We ran r2SCAN meta-GGA on an O atom (bonded to 2 In, 1 Ga and 1 Zn; 2.63 Å from the defect) at interstitial H (charge -1; as H on metal; nearest metals Zn at 1.6 Å, Zn at 1.9 Å, Zn at 2.8 Å, Zn at 3.0 Å and In at 3.1 Å) in amorphous oxide with a metal composition of In:Ga:Zn = 2:1:3 (remark: such values missed their lab check; a learned potential made the glass; the structure isn't a minimum in HSE06; usually not the lowest form at this charge) and found that its quadrupole coupling C_Q of ¹⁷O is 3.05 MHz and its field-gradient asymmetry η is 0.30. When an O atom (bonded to 2 In and 1 Ga; 2.64 Å from the defect) at an O vacancy holding two H (charge +2; as one H on metal and a hydroxyl; the missing O was bonded to 2 In and 1 Ga; nearest metals Ga at 1.8 Å, In at 2.2 Å, In at 2.4 Å, Ga at 3.4 Å and Zn at 3.5 Å) in amorphous oxide with a metal composition of In:Ga:Zn = 3:1:2 is calculated with r2SCAN meta-GGA (remark: such values missed their lab check; a learned potential made the glass; the sign means little, as η is near 1), the quadrupole coupling C_Q of ¹⁷O is -5.13 MHz and the field-gradient asymmetry η is 1. We ran r2SCAN with semicore states on an O atom (bonded to 2 In and 2 Zn at 1.92 to 2.24 Å) in amorphous indium-zinc oxide (1:3 In:Zn) (quenched sample no. 2, free of defects) (remark: such values missed their lab check; a learned potential made the glass) and found that its quadrupole coupling C_Q of ¹⁷O is 1.90 MHz. We ran r2SCAN meta-GGA on an O atom (bonded to 2 Ga and 1 Zn; 3.71 Å from the defect) at an O vacancy holding two H (charge +2; as one H on metal and a hydroxyl; the missing O was bonded to 1 Ga and 3 Zn; nearest metals Ga at 1.7 Å, Zn at 2.0 Å, Zn at 2.1 Å, Zn at 2.4 Å and Ga at 3.3 Å) in amorphous oxide with a metal composition of In:Ga:Zn = 1:3:6 (remark: such values missed their lab check; a learned potential made the glass; includes a lasting rearrangement of the glass) and found that its quadrupole coupling C_Q of ¹⁷O is 4.27 MHz and its field-gradient asymmetry η is 0.47. We ran r2SCAN meta-GGA on an O atom (bonded to 1 In and 2 Ga; 2.98 Å from the defect) at an O vacancy holding one H (charge +1; as H on metal; the missing O was bonded to 1 Ga and 2 Zn; nearest metals Ga at 1.7 Å, Zn at 2.0 Å, Ga at 3.0 Å, Zn at 3.1 Å and Ga at 3.7 Å) in low-density amorphous structure of InGaZnO4 at 5.53 grams per cubic centimetre (remark: such values missed their lab check; a learned potential made the glass) and found that its quadrupole coupling C_Q of ¹⁷O is 5.04 MHz and its field-gradient asymmetry η is 0.76. We ran r2SCAN meta-GGA on an O atom (bonded to 2 In and 2 Zn at 1.95 to 2.28 Å) in amorphous indium-zinc oxide (1:1 In:Zn) (quenched sample no. 4, free of defects) (remark: such values missed their lab check; a learned potential made the glass; the sign means little, as η is near 1) and found that its quadrupole coupling C_Q of ¹⁷O is 1.84 MHz and its field-gradient asymmetry η is 0.97. We ran LAK on r2SCAN geometries on an O atom (bonded to 3 Ga; 2.86 Å from the defect) at an O vacancy holding one H (charge -1; as H on metal; the missing O was bonded to 2 In and 2 Zn; nearest metals Zn at 2.0 Å, In at 2.3 Å, In at 2.4 Å, Ga at 2.5 Å and Zn at 2.6 Å) in amorphous In-Ga-Zn oxide (In:Ga:Zn = 3:1:1) (remark: such values missed their lab check; a learned potential made the glass; it may ionize in a larger cell; metals trap two of the electrons, and in HSE06 such forms are almost never as stable as charge +1) and found that its quadrupole coupling C_Q of ¹⁷O is 5.22 MHz. When an O atom (bonded to 2 In, 1 Ga and 1 Zn; 2.77 Å from the defect) at an O vacancy (charge 0; the missing O was bonded to 2 In and 1 Zn; nearest metals In at 1.6 Å, In at 2.3 Å, Ga at 2.8 Å, Zn at 2.9 Å and Ga at 3.4 Å) in amorphous oxide with a metal composition of In:Ga:Zn = 3:2:1 is calculated with HSE06 on r2SCAN geometries (remark: such values missed their lab check; a learned potential made the glass), the quadrupole coupling C_Q of ¹⁷O is 2.02 MHz. When an O atom (of a hydroxyl; neighbours Zn at 1.91 Å (which has 4 O), Zn at 1.95 Å (4 O), Zn at 2.07 Å (4 O); H at 1.017 Å; 1.02 Å from the defect) at interstitial H (charge +1; as a hydroxyl; nearest metals Zn at 2.2 Å, Zn at 2.4 Å, Zn at 2.5 Å, Ga at 2.7 Å and Zn at 2.9 Å) in amorphous Ga-Zn oxide (Ga:Zn = 2:1) is calculated with r2SCAN meta-GGA (remark: such values missed their lab check; a learned potential made the glass), the quadrupole coupling C_Q of ¹⁷O is -3.34 MHz and the field-gradient asymmetry η is 0.45. We ran HSE06 on r2SCAN geometries on an O atom (bonded to 3 In and 1 Ga at 1.92 to 2.30 Å) in amorphous oxide with a metal composition of In:Ga:Zn = 4:2:3 (quenched sample no. 4, free of defects) (remark: such values missed their lab check; a learned potential made the glass) and found that its quadrupole coupling C_Q of ¹⁷O is 2.29 MHz. We ran r2SCAN meta-GGA on an O atom (bonded to 3 Ga; 2.77 Å from the defect) at interstitial H (charge -1; as a hydroxyl; nearest metals Ga at 2.4 Å, Ga at 2.6 Å, Ga at 2.6 Å, Ga at 2.8 Å and Zn at 2.8 Å) in amorphous gallium-zinc oxide (5:1 Ga:Zn) (remark: such values missed their lab check; a learned potential made the glass; it may ionize in a larger cell; metals trap two of the electrons, and in HSE06 such forms are almost never as stable as charge +1; includes a lasting rearrangement of the glass; the sign means little, as η is near 1) and found that its quadrupole coupling C_Q of ¹⁷O is 3.76 MHz and its field-gradient asymmetry η is 0.90. When an O atom (bonded to 3 Ga; 2.90 Å from the defect) at interstitial H (charge -1; as H on metal; nearest metals Ga at 1.6 Å, Ga at 2.6 Å, Ga at 3.1 Å, Ga at 3.2 Å and Ga at 3.3 Å) in amorphous indium-gallium oxide (1:5 In:Ga) is calculated with LAK on r2SCAN geometries (remark: such values missed their lab check; a learned potential made the glass; usually not the lowest form at this charge), the quadrupole coupling C_Q of ¹⁷O is 4.31 MHz. We ran r2SCAN meta-GGA on an O atom (bonded to 3 Ga at 1.83 to 2.07 Å) in amorphous Ga2O3 (quenched sample no. 3, free of defects) (remark: such values missed their lab check; a learned potential made the glass) and found that its quadrupole coupling C_Q of ¹⁷O is 4.30 MHz and its field-gradient asymmetry η is 0.37. When an O atom (bonded to 1 In and 3 Zn; 3.28 Å from the defect) at an O vacancy (charge +2; the missing O was bonded to 2 In and 2 Zn; nearest metals In at 2.2 Å, Zn at 2.3 Å, Zn at 2.4 Å, In at 2.6 Å and Zn at 3.4 Å) in amorphous indium-zinc oxide (1:2 In:Zn) is calculated with r2SCAN meta-GGA (remark: such values missed their lab check; a learned potential made the glass; includes a lasting rearrangement of the glass), the quadrupole coupling C_Q of ¹⁷O is -2.17 MHz and the field-gradient asymmetry η is 0.44. When an O atom (bonded to 1 In, 1 Ga and 1 Zn; 3.62 Å from the defect) at an O vacancy (charge +2; the missing O was bonded to 1 In and 2 Ga; nearest metals Ga at 2.6 Å, In at 2.7 Å, Ga at 3.1 Å, Ga at 3.3 Å and Zn at 3.4 Å) in amorphous oxide with a metal composition of In:Ga:Zn = 1:4:1 is calculated with HSE06 on r2SCAN geometries (remark: such values missed their lab check; a learned potential made the glass; includes a lasting rearrangement of the glass), the quadrupole coupling C_Q of ¹⁷O is 4.79 MHz. We ran LAK on r2SCAN geometries on an O atom (bonded to 3 In; 3.04 Å from the defect) at interstitial H (charge -1; as H on metal; nearest metals Ga at 1.8 Å, In at 2.0 Å, Zn at 2.5 Å, In at 3.1 Å and Ga at 3.2 Å) in amorphous oxide with a metal composition of In:Ga:Zn = 2:1:1 (remark: such values missed their lab check; a learned potential made the glass; usually not the lowest form at this charge) and found that its quadrupole coupling C_Q of ¹⁷O is 4.97 MHz. When an O atom (bonded to 3 In and 1 Ga; 3.11 Å from the defect) at an O vacancy (charge 0; the missing O was bonded to 2 In and 2 Zn; nearest metals In at 2.0 Å, In at 2.2 Å, Zn at 2.6 Å, Zn at 3.1 Å and In at 3.7 Å) in amorphous oxide with a metal composition of In:Ga:Zn = 2:1:2 is calculated with r2SCAN meta-GGA (remark: such values missed their lab check; a learned potential made the glass; it may ionize in a larger cell), the quadrupole coupling C_Q of ¹⁷O is 3.06 MHz and the field-gradient asymmetry η is 0.61. We ran HSE06 on r2SCAN geometries on an O atom (bonded to 2 In and 1 Ga; 2.69 Å from the defect) at interstitial H (charge -1; as H on metal; nearest metals Ga at 1.5 Å, In at 1.9 Å, In at 3.1 Å, Ga at 3.2 Å and Ga at 3.2 Å) in amorphous In-Ga oxide (In:Ga = 1:1) (remark: such values missed their lab check; a learned potential made the glass; usually not the lowest form at this charge) and found that its quadrupole coupling C_Q of ¹⁷O is 5.62 MHz. When an O atom (bonded to 1 Ga and 3 Zn; 3.68 Å from the defect) at an O vacancy holding two H (charge +2; as one H on metal and a hydroxyl; the missing O was bonded to 1 Ga and 2 Zn; nearest metals Ga at 1.8 Å, Zn at 1.9 Å, Zn at 2.9 Å, Ga at 3.3 Å and Zn at 3.4 Å) in amorphous In-Ga-Zn oxide (In:Ga:Zn = 1:1:4) is calculated with HSE06 on r2SCAN geometries (remark: such values missed their lab check; a learned potential made the glass), the quadrupole coupling C_Q of ¹⁷O is 2.05 MHz. When an O atom (bonded to 1 In and 2 Ga; 2.75 Å from the defect) at an O vacancy (charge +2; the missing O was bonded to 1 In and 3 Ga; nearest metals Ga at 2.2 Å, In at 2.3 Å, Ga at 2.5 Å, Ga at 2.6 Å and Ga at 3.0 Å) in amorphous In-Ga-Zn oxide (In:Ga:Zn = 1:3:2) is calculated with LAK on r2SCAN geometries (remark: such values missed their lab check; a learned potential made the glass), the quadrupole coupling C_Q of ¹⁷O is 4.72 MHz. When an O atom (bonded to 3 In at 2.06 to 2.18 Å) (the higher in coupling of 2 such) in amorphous oxide with a metal composition of In:Ga:Zn = 10:1:1 (quenched sample no. 1, free of defects) is calculated with HSE06 on r2SCAN geometries (remark: such values missed their lab check; a learned potential made the glass), the quadrupole coupling C_Q of ¹⁷O is 6.29 MHz. When an O atom (bonded to 2 Ga and 2 Zn; 3.11 Å from the defect) at interstitial H (charge -1; as a hydroxyl; nearest metals Ga at 2.3 Å, Zn at 2.3 Å, Zn at 2.4 Å, Zn at 2.6 Å and Zn at 2.7 Å) in amorphous Ga-Zn oxide (Ga:Zn = 1:2) is calculated with LAK on r2SCAN geometries (remark: such values missed their lab check; a learned potential made the glass; metals trap two of the electrons, and in HSE06 such forms are almost never as stable as charge +1; includes a lasting rearrangement of the glass; the sign means little, as η is near 1), the quadrupole coupling C_Q of ¹⁷O is 3.47 MHz. When an O atom (bonded to 3 In and 1 Zn; 2.61 Å from the defect) at an O vacancy holding two H (charge 0; as two H on metals; the missing O was bonded to 4 In and 1 Zn; nearest metals Zn at 1.7 Å, In at 2.4 Å, In at 2.6 Å, In at 2.7 Å and In at 2.7 Å) in amorphous indium-zinc oxide (5:1 In:Zn) is calculated with LAK on r2SCAN geometries (remark: such values missed their lab check; a learned potential made the glass), the quadrupole coupling C_Q of ¹⁷O is -2.40 MHz. When an O atom (bonded to 2 Ga and 1 Zn; 2.45 Å from the defect) at an O vacancy holding two H (charge +2; as one H on metal and a hydroxyl; the missing O was bonded to 1 In and 2 Ga; nearest metals Ga at 2.0 Å, In at 2.0 Å, Ga at 2.5 Å, Zn at 3.5 Å and Ga at 3.5 Å) in amorphous oxide with a metal composition of In:Ga:Zn = 2:3:1 is calculated with r2SCAN meta-GGA (remark: such values missed their lab check; a learned potential made the glass), the quadrupole coupling C_Q of ¹⁷O is 5.19 MHz and the field-gradient asymmetry η is 0.40.